According to LAK with a full core hole on r2SCAN geometries, the mean spectrum of 8 random O atoms in amorphous Ga-Zn-O with Ga:Zn = 1:2 (pristine, quenched model 3, 1 eV broadening, energies calibrated against the measured ZnO peak) (remark: such values missed their lab check; a learned potential made the glass) has an onset of the O K-edge absorption (where the cross-section reaches 0.25 Mb) of 532.39 eV, a centroid of the O K-edge absorption (over 528 to 548 eV) of 538.64 eV and a peak energy of the O K-edge absorption (the only peak) of 535.2 eV. At the LAK with a full core hole on r2SCAN geometries level, an O atom (neighbours Zn at 2.02 Å (which has 4 O), Zn at 2.03 Å (4 O), Zn at 2.11 Å (4 O), In at 2.23 Å (5 O)) in amorphous In-Zn-O with In:Zn = 1:5 (pristine, quenched model 3, 1 eV broadening, energies calibrated against the measured ZnO peak) (remark: such values missed their lab check; a learned potential made the glass) shows an onset of the O K-edge absorption (where the cross-section reaches 0.25 Mb) of 531.50 eV, a centroid of the O K-edge absorption (over 528 to 548 eV) of 538.24 eV, a peak energy of the O K-edge absorption (1st of 3 peaks) of 534.1 eV, a peak energy of the O K-edge absorption (2nd of 3 peaks) of 538.2 eV and a peak energy of the O K-edge absorption (3rd of 3 peaks) of 545.8 eV. According to r2SCAN with half a core hole, an O atom (neighbours Ga at 1.83 Å (which has 4 O), Zn at 1.98 Å (4 O), In at 2.25 Å (5 O)) in amorphous In-Ga-Zn oxide (In:Ga:Zn = 2:1:2) (defect-free, quenched sample 7, 1 eV broadening, energy scale calibrated to ZnO's measured peak) (remark: such values missed their lab check; a learned potential made the glass) has an onset of the O K-edge absorption (where the cross-section reaches 0.25 Mb) of 531.54 eV, a centroid of the O K-edge absorption (over 528 to 548 eV) of 538.30 eV, a peak energy of the O K-edge absorption (1st of 3 peaks) of 533.5 eV, a peak energy of the O K-edge absorption (2nd of 3 peaks) of 536.6 eV and a peak energy of the O K-edge absorption (3rd of 3 peaks) of 540.7 eV. At the LAK with a full core hole on r2SCAN geometries level, an O atom (neighbours Ga at 1.79 Å (which has 4 O), Zn at 1.89 Å (4 O), Zn at 1.98 Å (4 O)) in amorphous Ga-Zn oxide (Ga:Zn = 2:1) (defect-free, quenched sample 7, 1 eV broadening, energy scale calibrated to ZnO's measured peak) (remark: such values missed their lab check; a learned potential made the glass) shows an onset of the O K-edge absorption (where the cross-section reaches 0.25 Mb) of 532.16 eV, a centroid of the O K-edge absorption (over 528 to 548 eV) of 538.66 eV, a peak energy of the O K-edge absorption (1st of 3 peaks) of 534.1 eV, a peak energy of the O K-edge absorption (2nd of 3 peaks) of 536.0 eV and a peak energy of the O K-edge absorption (3rd of 3 peaks) of 546.5 eV. According to r2SCAN with a full core hole, an O atom (neighbours Ga at 1.80 Å (which has 4 O), Ga at 1.94 Å (4 O), Zn at 1.97 Å (5 O)) in a-InGaZnO (In:Ga:Zn = 1:4:1) (pristine, quenched model 2, 1 eV broadening, energies calibrated against the measured ZnO peak) (remark: such values missed their lab check; a learned potential made the glass) has an onset of the O K-edge absorption (where the cross-section reaches 0.25 Mb) of 532.40 eV, a centroid of the O K-edge absorption (over 528 to 548 eV) of 539.04 eV, a peak energy of the O K-edge absorption (1st of 4 peaks) of 534.4 eV, a peak energy of the O K-edge absorption (2nd of 4 peaks) of 536.7 eV, a peak energy of the O K-edge absorption (3rd of 4 peaks) of 539.3 eV and a peak energy of the O K-edge absorption (4th of 4 peaks) of 546.7 eV. At the LAK with a full core hole on r2SCAN geometries level, an O atom (of a hydroxyl; neighbours Ga at 1.86 Å (which has 4 O), Ga at 1.88 Å (5 O); H at 0.994 Å; 0.99 Å from the defect) at interstitial H (charge +1; as a hydroxyl; nearest metals Ga at 2.5 Å, Ga at 2.6 Å, Ga at 2.8 Å, Ga at 2.9 Å and In at 3.1 Å) in amorphous In-Ga-O with In:Ga = 1:2 (1 eV broadening, energies calibrated against the measured ZnO peak) (remark: such values missed their lab check; a learned potential made the glass; includes a lasting rearrangement of the glass) shows an onset of the O K-edge absorption (where the cross-section reaches 0.25 Mb) of 534.40 eV, a centroid of the O K-edge absorption (over 528 to 548 eV) of 539.94 eV, a peak energy of the O K-edge absorption (1st of 3 peaks) of 536.2 eV, a peak energy of the O K-edge absorption (2nd of 3 peaks) of 538.2 eV and a peak energy of the O K-edge absorption (3rd of 3 peaks) of 541.5 eV. According to LAK with a full core hole on r2SCAN geometries, the O atom (of those within 4 Å) whose 1s level changes most at an O vacancy (charge +2) in amorphous Ga-Zn oxide (Ga:Zn = 5:1) (remark: such values missed their lab check; a learned potential made the glass; some sites include a lasting rearrangement of the glass) has an onset of the O K-edge absorption (where the cross-section reaches 0.25 Mb, with 1 eV broadening, calibrated to ZnO's measured peak, mean over 35 sites) of 532.55 eV, an onset of the O K-edge absorption (where the cross-section reaches 0.25 Mb, with 1 eV broadening, calibrated to ZnO's measured peak, lowest of 35 sites) of 531.34 eV, an onset of the O K-edge absorption (where the cross-section reaches 0.25 Mb, with 1 eV broadening, calibrated to ZnO's measured peak, highest of 35 sites) of 533.53 eV, a scatter (1σ) of the onset of the O K-edge absorption (over 35 sites) of 0.46 eV, an onset of the O K-edge absorption (where the cross-section reaches 0.25 Mb, with 1 eV broadening, calibrated to ZnO's measured peak, mean over the 6 sites where it's bonded to 2 Ga and 1 Zn) of 532.46 eV and an onset of the O K-edge absorption (where the cross-section reaches 0.25 Mb, with 1 eV broadening, calibrated to ZnO's measured peak, mean over the 20 sites where it's bonded to 3 Ga) of 532.67 eV. According to LAK with a full core hole on r2SCAN geometries, the O atom (of those within 4 Å) whose 1s level changes most at an O vacancy (charge 0) in a-InGaZnO (In:Ga:Zn = 2:3:1) (remark: such values missed their lab check; a learned potential made the glass; some sites may ionize in a larger cell; some sites include a lasting rearrangement of the glass) has an onset of the O K-edge absorption (where the cross-section reaches 0.25 Mb, with 1 eV broadening, calibrated to ZnO's measured peak, mean over the 3 sites where it's bonded to 3 In and 1 Zn) of 531.26 eV, an onset of the O K-edge absorption (where the cross-section reaches 0.25 Mb, with 1 eV broadening, calibrated to ZnO's measured peak, mean over the 5 sites where it's bonded to 1 In and 2 Ga) of 531.77 eV, an onset of the O K-edge absorption (where the cross-section reaches 0.25 Mb, with 1 eV broadening, calibrated to ZnO's measured peak, mean over the 4 sites where it's bonded to 1 In, 1 Ga and 1 Zn) of 531.66 eV, a centroid of the O K-edge absorption (over 528 to 548 eV, with 1 eV broadening, calibrated to ZnO's measured peak, mean over 32 sites) of 538.47 eV, a centroid of the O K-edge absorption (over 528 to 548 eV, with 1 eV broadening, calibrated to ZnO's measured peak, lowest of 32 sites) of 537.94 eV and a centroid of the O K-edge absorption (over 528 to 548 eV, with 1 eV broadening, calibrated to ZnO's measured peak, highest of 32 sites) of 539.25 eV. At the LAK with a full core hole on r2SCAN geometries level, an O atom (neighbours In at 2.08 Å (which has 5 O), In at 2.21 Å (5 O), Zn at 2.22 Å (6 O), In at 2.40 Å (5 O)) in a-InGaZnO (In:Ga:Zn = 5:1:6) (pristine, quenched model 7, 1 eV broadening, energies calibrated against the measured ZnO peak) (remark: such values missed their lab check; a learned potential made the glass) shows an onset of the O K-edge absorption (where the cross-section reaches 0.25 Mb) of 531.16 eV, a centroid of the O K-edge absorption (over 528 to 548 eV) of 537.90 eV, a peak energy of the O K-edge absorption (1st of 3 peaks) of 532.7 eV, a peak energy of the O K-edge absorption (2nd of 3 peaks) of 534.8 eV and a peak energy of the O K-edge absorption (3rd of 3 peaks) of 537.4 eV. At the LAK with a full core hole on r2SCAN geometries level, an O atom (neighbours In at 2.03 Å (which has 6 O), In at 2.08 Å (5 O), In at 2.08 Å (6 O)) in a-InGaZnO (In:Ga:Zn = 2:1:3) (pristine, quenched model 4, 1 eV broadening, energies calibrated against the measured ZnO peak) (remark: such values missed their lab check; a learned potential made the glass) shows an onset of the O K-edge absorption (where the cross-section reaches 0.25 Mb) of 531.53 eV, a centroid of the O K-edge absorption (over 528 to 548 eV) of 538.44 eV, a peak energy of the O K-edge absorption (1st of 2 peaks) of 533.1 eV and a peak energy of the O K-edge absorption (2nd of 2 peaks) of 539.1 eV. At the r2SCAN with a full core hole level, an O atom (neighbours Ga at 1.82 Å (which has 4 O), Ga at 1.90 Å (4 O), In at 2.14 Å (5 O)) in amorphous In-Ga-O with In:Ga = 1:5 (pristine, quenched model 8, 1 eV broadening, energies calibrated against the measured ZnO peak) (remark: such values missed their lab check; a learned potential made the glass) shows an onset of the O K-edge absorption (where the cross-section reaches 0.25 Mb) of 532.37 eV, a centroid of the O K-edge absorption (over 528 to 548 eV) of 538.79 eV, a peak energy of the O K-edge absorption (1st of 4 peaks) of 534.4 eV, a peak energy of the O K-edge absorption (2nd of 4 peaks) of 538.0 eV, a peak energy of the O K-edge absorption (3rd of 4 peaks) of 541.3 eV and a peak energy of the O K-edge absorption (4th of 4 peaks) of 547.2 eV. According to LAK with a full core hole on r2SCAN geometries, an O atom (neighbours In at 2.14 Å (which has 6 O), In at 2.14 Å (6 O), In at 2.16 Å (6 O), In at 2.26 Å (6 O)) in amorphous In-Zn oxide (In:Zn = 2:1) (defect-free, quenched sample 8, 1 eV broadening, energy scale calibrated to ZnO's measured peak) (remark: such values missed their lab check; a learned potential made the glass) has an onset of the O K-edge absorption (where the cross-section reaches 0.25 Mb) of 531.66 eV, a centroid of the O K-edge absorption (over 528 to 548 eV) of 538.27 eV, a peak energy of the O K-edge absorption (1st of 2 peaks) of 533.3 eV and a peak energy of the O K-edge absorption (2nd of 2 peaks) of 539.0 eV.